TiN(100) (bare) vs. a-Si3N4 (NH2: 4.3 nm⁻², NH: 4.3 nm⁻²), initial uptake of TiI4 with no inhibitor, at 10 Pa precursor | transition-state theory on optB88-vdW//r²SCAN+rVV10 (no better than guessing on published processes) (remark: r2SCAN+rVV10 missed its lab check on sticking probabilities; first steps on ideal surfaces, not a film's selectivity; one patch of a glass that a learned potential made; the slab has a lower form; this approach missed its lab check on selectivity; uptake on TiN(100) may be too high) | log₁₀ of the uptake selectivity ratio, TiN(100) over Si3N4, at 250 °C 0.2 | log₁₀ of the uptake selectivity ratio, TiN(100) over Si3N4, at 400 °C 1.2 | log₁₀ of the uptake selectivity ratio, TiN(100) over Si3N4, at 550 °C 2.1